Calculated properties

According to rev-vdW-DF2, the Ga_Ni defect 2.1 Å beneath the Al/Ni-terminated (110) surface of NiAl has a z(Ga) − z(top atoms of clean surface) of -1.89 angstrom, a displacement Δr of Ga from its nominal lattice site of 0.26 angstrom, a shortest d(Ga–Al) of 2.58 angstrom, a shortest d(Ga–Ni) of 2.60 angstrom, a Bader effective charge of Ga of -0.84 e and a maximum host-atom displacement of 0.31 angstrom. According to transition-state theory on r2SCAN+rVV10, bis(cyclopentadienyl)ruthenium adsorbed on a full inhibitor layer of acetylacetone (enol) (bound by Hacac → C5H7O2* + ½ H2; 2.5 per nm²) on bare (0001) face of ruthenium (in-plane cell area 1.57 nm², pressure of the gas 10 Pa) (remark: not checked against measurements; with estimated vibrations) has a log10 of the fractional coverage of physisorbed or chemisorbed intact molecules in equilibrium with the gas at 250 °C, not counting reactions of -5.3. According to PBE0-D3(BJ) on r2SCAN+rVV10 geometries, one H2 molecule in B/P co-doped amorphous silica (3 B and 2 P per 14 Si, Si28B6P4O75 supercell) (remark: not checked against measurements; the glass is a bond-switching model; in some cells one of the path's saddles is unconfirmed, so the barrier may be too low) has a median of ETS − E_gas for permeation over 5 cells (TS: highest point of the easiest path through the glass, gas: free-gas reference state) of 0.23 eV and a median percolation barrier for diffusion through 5 glass cells, each measured from its deepest site of 0.38 eV. At the LAK ΔSCF on r2SCAN geometries level, an added O atom (bonded to 4 Ti at 1.89 to 1.91 Å; 3.2 Å into the electrode from the electrode's outer plane against the amorphous HfO2) at interstitial O (3.2 Å into the electrode from the electrode's outer plane against the amorphous HfO2) in a stack of a-HfO2/a-SiO2 between TiN(001) electrodes with 1.7 extra O atoms per nm² (remark: atoms' shifts narrowly missed their lab check; one small model of the interface) shows an O 1s XPS peak position in binding energy (EF = 0, calibrated to one measured peak) of 530.37 eV. At the GGA-PBEsol level, beta-Tl (r2SCAN-optimized geometry) (remark: the lattice has imaginary phonons at 295 K in one or more functionals) shows a G/A (ballistic) across (001) of 0.748 ×10¹⁵ S/m², a G/A (ballistic) across (110) of 0.795 ×10¹⁵ S/m² and a G/A (ballistic) across (111) of 0.755 ×10¹⁵ S/m². At the r2SCAN on HSE06 geometries level, Cr_Al in α-Al2O3 (charge 0, spin 3/2, about C3 symmetry, nucleus: O with 3 Al at 1.84 to 1.96 Å and 1 Cr at 1.94 Å, 1.94 Å from the atom with the most spin, mean of 3 alike) shows a CQ(¹⁷O) of 2.34 MHz and a local spin population from Voronoi analysis of 0.040 electrons. At the a mean-field microkinetic model on rev-vdW-DF2 (worse than guessing on published processes) level, the thermal ALD cycle Mo(CH2CHCH2)4 / purge / H2O / purge for Mo on Mo(110) (doses: 10 Pa for 2 s then 100 Pa for 10 s, with 5 s purges) (remark: this model missed its lab check; the precursor already loosens a ligand as it lands; the model has no sink for the precursor's carbon, so any that stays limits growth; saturation is unsure, as dense layers rebuild the surface; no growth of Mo, with solid C favoured; that may be false, as this functional puts deposition too far uphill) shows a net growth per cycle of molybdenum at a deposition temperature of 100 °C of 0.00 atoms/nm² and a net growth per cycle of molybdenum at a deposition temperature of 200 °C of 0.00 atoms/nm². According to ωB97M-V//PBE0-D3(BJ), the gas-phase reaction SiH3(NsBu2) + H2O → SiH3(OH) + HNsBu2 (remark: not checked against measurements) has a reaction enthalpy at 298 K of -42.1 kJ mol⁻¹, a ΔG_rxn at 298 K and 1 bar of -50 kJ mol⁻¹, a ΔG_rxn at 500 K and 1 bar of -56 kJ mol⁻¹ and a ΔG_rxn at 700 K and 1 bar of -62 kJ mol⁻¹. At the ωB97M-V//ωB97X-D3(BJ) level, gaseous TiF(OH) (name: fluoro(hydroxo)titanium) shows an energy of the optimised cation relative to the vertically ionised molecule of -0.21 eV and a change in anion energy upon geometry optimization from the neutral structure of -0.05 eV. At the r²SCAN level, ruthenium diffusion by exchange with a vacancy in HfN [Fm-3m, no. 225] (on the Hf sublattice, in a pair with one Hf vacancy) shows a Bader charge on Ru at the saddle point of -0.20 e, a transition-state ruthenium magnetic moment of 0.0 μB, a relaxation volume at the saddle point of 5.6 Å³, a d_min(Ru-N) at the TS of 2.00 angstrom and a d_min(Ru-Hf) at the TS of 2.57 angstrom. According to r2SCAN+rVV10 with HSE06 band edges, Au_W in 2H-WSe2 has a max. stable charge state q of 1 e. At the r²SCAN level, an O atom (bonded to 3 Ga; 2.73 Å from the defect) at an O vacancy holding one H (charge -1; as H on metal; the missing O was bonded to 1 In and 2 Ga; nearest metals Ga at 1.9 Å, Ga at 2.0 Å, In at 2.2 Å, In at 3.1 Å and Ga at 3.2 Å) in In-Ga-O in the amorphous phase (In:Ga at. ratio 1:1) (remark: not checked against measurements; a learned potential made the glass; it may ionize in a larger cell; metals trap two of the electrons, and in HSE06 such forms are almost never as stable as charge +1; without the cell's charged background, about 0.2 eV higher per unit of positive charge; with the core hole its sign may differ) shows an O 1s binding energy shift in the initial-state approximation, relative to the O mean in the pristine film of 0.25 eV and an initial-state O 1s core-level shift (CLS) from the same atom's binding energy in the pristine structure of -0.11 eV. At the GGA-PBEsol level, charge-compensated Pb-doped HfO2, space group Pbcn (No. 60), 3.12% cation-site doping, 1.56% of O sites vacant (zero stress, one Hf31PbO63 special quasirandom structure (SQS)) (remark: not checked against measurements) shows an energy relative to the polar orthorhombic Pca2_1 phase of 67.8 meV per formula unit. At the PBE0-D3(BJ)//ωB97X-D3(BJ) level, the addition WOCl4(g) + N2H4(g) → W(NH2NH)(OH)Cl4(g) (remark: not checked against measurements) shows an enthalpy of reaction at 298 K of -38.4 kJ mol⁻¹. At the LDA level, the 12-formula-unit anatase TiO2 cell containing 1 Ba_Ti and 1 oxygen vacancy (V_O) (most stable arrangement identified, P1 cell fully relaxed at 0 GPa, ideal anatase axis convention with a ≤ b) (remark: the same calculation in PBEsol on the r2SCAN+rVV10 structure missed its lab check; the anatase cell is partly reconstructed) shows an ε∞ along a of 6.11, an ε∞ along b of 6.31 and a c-axis electronic dielectric constant of 5.72. At the HSE level, a single H trapped at an O vacancy in amorphous In–Ga–O with an In:Ga cation ratio of 2:1 (3 sites averaged, local shell In2Ga2) (remark: a learned potential made the glass; not checked against measurements) shows a H incorporation energy per atom in the vacancy, referenced to H2 gas, charge 0 when empty and +1 when filled, Fermi level at the CBM (negative is favorable) of -0.71 eV. According to r2SCAN+rVV10, Cl-adsorbed Si(100) (θ = 5.1 Cl/nm², clean starting surface: p(2×2), buckled dimers) (1.18 nm² supercell) (remark: this method missed its lab check on level shifts) has a ΔE_vac vs. the unmodified surface (referenced to the potential deep in the slab) of 0.56 eV. According to DD-PBE0, a single N-for-O substitution in amorphous-phase InGaZnO4 (O site, original bond lengths 1.97 Å (Zn) and 2.06, 2.20, 2.21 Å (In)) (remark: a learned potential made the glass; not checked against measurements, and a related check on crystals missed; a single hole may be bound too weakly; one site in one model) has an effective correlation energy U_eff of 0.60 eV. At the HISS level, O_i defect in amorphous In-Ga-Zn oxide, cation ratio In:Ga:Zn = 2:1:2 (at a site where it rests at charge 0 as a peroxide ion, with O bonded to Ga at 1.93 Å, In at 2.32 Å, In at 2.50 Å, and O bonded to Ga at 1.99 Å, Zn at 2.05 Å, Fermi level at the conduction band minimum, against ½O2) (remark: a learned potential made the glass; not checked against measurements, and a related check on crystals missed; one site in one model) shows an E_f (q = 0) of 0.76 eV. According to r²SCAN, ruthenium diffusion by exchange with a vacancy in Ta2C [P-3m1, no. 164] (on the Ta sublattice, in a pair with one Ta vacancy) (remark: a structure wasn't relaxed in its final electronic state) has a Bader charge on Ru at the saddle point of -0.79 e, a transition-state ruthenium magnetic moment of 0.71 μB, a relaxation volume at the saddle point of -3.2 Å³, a d_min(Ru-Ta) at the TS of 2.44 angstrom and a d_min(Ru-C) at the TS of 3.00 angstrom. At the r²SCAN level, an extra H atom in amorphous Ni50Zr50 (in one cell, at the most stable site, with nearby atoms Zr 2.05, Zr 2.08, Zr 2.10, Zr 2.19 Å away, without zero-point energy) (remark: this method missed its lab check on diffusion barriers; a learned potential made the glass) shows an energy of solution per solute atom at the most favorable site with respect to gas-phase H2 of -0.92 eV. At the r²SCAN level, N_i in Rh [Fm-3m, no. 225] (ground-state configuration, N adjacent to 6 Rh) (remark: rough, from a coarse k-mesh) shows an Ω_rel of 8.9 Å³. According to r2SCAN molecular dynamics, the carbon recoil atom in C [Fd-3m, no. 227] (E_PKA = 32.6 eV, single run, coordination 4 C, 184-atom box, 0 K, recoil angle ≈3° to [100] and 52° to a PKA-to-neighbor bond vector, impact parameter b = 0.2 Å for C 3.5 Å ahead) has a PKA displacement at t = 23.96 fs of 2.38 angstrom, a PKA displacement at t = 37.95 fs of 2.43 angstrom, a PKA displacement at t = 53.38 fs of 2.79 angstrom, a PKA displacement at t = 80.5 fs of 2.96 angstrom and a PKA displacement at t = 121.67 fs of 3.01 angstrom. At the GGA-PBEsol level, Mo_Al–V_Al defect complex in Al5Mo [R-3c, no. 167] (remark: the same calculation in r2SCAN missed its lab check on diffusion in compounds) shows an effective energy of formation of the defect at 300 °C, stoichiometric crystal of 3.08 eV.